Calculated properties

Formula & Theory & Remark & Result & lab value \\
\hline
tetragonal CsN3(100) on a trigonal CaSb2O6(10-11) substrate & r2SCAN+rVV10 with HSE06 band edges & - & valence-band offset (CsN3 minus CaSb2O6) 1.41 eV; conduction-band offset (CsN3 minus CaSb2O6) 2.01 eV & - \\
Pn-3m Cu2O(111) on Pnma Tl2BeF4(100) & r2SCAN+rVV10 with HSE06 band edges & - & valence-band offset (Cu2O minus Tl2BeF4) 1.61 eV; conduction-band offset (Cu2O minus Tl2BeF4) -1.51 eV & - \\
tetragonal ZnGeAs2(101) on a tetragonal ZnSnAs2(101) substrate, lattice match 2 & r2SCAN+rVV10 with dielectric-dependent hybrid r2SCAN band edges & not checked against measurements & valence-band offset (ZnGeAs2 minus ZnSnAs2) 0.00 eV; conduction-band offset (ZnGeAs2 minus ZnSnAs2) 0.35 eV & - \\
rhombohedral LaCuO2(01-12) on a cubic InAs(100) substrate & r2SCAN+rVV10 with HSE06 band edges & - & valence-band offset (LaCuO2 minus InAs) -1.63 eV; conduction-band offset (LaCuO2 minus InAs) 1.90 eV & - \\
F-43m AlAs(100) on F-43m GaAs(100), fit 2 & r2SCAN+rVV10 with dielectric-dependent hybrid r2SCAN band edges & - & valence-band offset (AlAs minus GaAs) -0.64 eV & the interface of AlAs with GaAs: valence band offset = 0.4 eV (in size, (110) face, GaAs grown on AlAs, approximate, XPS) \\
monoclinic Nb2O5(001) on a rhombohedral MgCN2(01-12) substrate & r2SCAN+rVV10 with HSE06 band edges & - & valence-band offset (Nb2O5 minus MgCN2) -1.64 eV; conduction-band offset (Nb2O5 minus MgCN2) -2.56 eV & - \\
Pnma YF3(010) on Pnma SnS(100) & r2SCAN+rVV10 with HSE06 band edges & - & valence-band offset (YF3 minus SnS) -5.89 eV; conduction-band offset (YF3 minus SnS) 3.20 eV & - \\
cubic CrN(100) on a cubic InP(100) substrate & r2SCAN+rVV10 with HSE06 band edges & - & valence-band offset (CrN minus InP) -0.04 eV; conduction-band offset (CrN minus InP) 0.19 eV & - \\
tetragonal MgF2(110) on a rhombohedral GeTe(11-20) substrate & r2SCAN+rVV10 with HSE06 band edges & - & valence-band offset (MgF2 minus GeTe) -6.55 eV; conduction-band offset (MgF2 minus GeTe) 2.37 eV & - \\
Imma SiB3(010) on Fm-3m BaF2(110) & r2SCAN+rVV10 with HSE06 band edges & - & valence-band offset (SiB3 minus BaF2) 4.94 eV; conduction-band offset (SiB3 minus BaF2) -1.71 eV & - \\
tetragonal NdOBr(001) on a cubic Lu2O3(110) substrate & r2SCAN+rVV10 with HSE06 band edges & 4f levels left out & valence-band offset (NdOBr minus Lu2O3) -1.75 eV; conduction-band offset (NdOBr minus Lu2O3) -1.98 eV & - \\
wurtz-kesterite Ag2ZnSiS4(010) on a hexagonal TlInS2(0001) substrate & r2SCAN+rVV10 with HSE06 band edges & - & valence-band offset (Ag2ZnSiS4 minus TlInS2) -1.19 eV; conduction-band offset (Ag2ZnSiS4 minus TlInS2) 1.00 eV & - \\
enargite Cu3AsS4(110) on a cubic ScN(100) substrate & r2SCAN+rVV10 with HSE06 band edges & - & valence-band offset (Cu3AsS4 minus ScN) -0.44 eV; conduction-band offset (Cu3AsS4 minus ScN) -0.39 eV & - \\
tetragonal Cu2ZnGeS4(110) on a zinc-blende AlSb(110) substrate & r2SCAN+rVV10 with HSE06 band edges & - & valence-band offset (Cu2ZnGeS4 minus AlSb) -0.66 eV; conduction-band offset (Cu2ZnGeS4 minus AlSb) -0.55 eV & - \\
Amm2 BaTiO3(010) on Pnma CaTiO3(001) & r2SCAN+rVV10 with HSE06 band edges & - & valence-band offset (BaTiO3 minus CaTiO3) 0.16 eV; conduction-band offset (BaTiO3 minus CaTiO3) -0.25 eV & - \\
zinc-blende AlSb(100) on a tetragonal InGaSb2(001) [zincblende (100)] substrate, lattice match 4 & r2SCAN+rVV10 with dielectric-dependent hybrid r2SCAN band edges & not checked against measurements & valence-band offset (AlSb minus InGaSb2) -0.64 eV; conduction-band offset (AlSb minus InGaSb2) 0.98 eV & - \\